Simulation summary

At the HSE06@PBE level, Ag2AlGaSe4 (space group I-4) shows a calculated smallest direct gap of 1.779 eV.